Computed values

1. orthorhombic GeSi3VW (Amm2): PBEsol intrinsic resistivity at 300 K 14.9 micro-ohm cm
2. tetragonal Al4CuTa (P4/mmm): r²SCAN intrinsic resistivity at 300 K 22.4 micro-ohm cm